{"formula": "SnDy3C", "sg": "Pm-3m", "case": "(1 0 0) surface plane", "xc": "r2SCAN meta-GGA", "γ_surf [J m-2]": 1.1}